Ge3HfO8 (C2/m) / r2SCAN meta-GGA / Debye characteristic temperature from elastic data: 654.7 K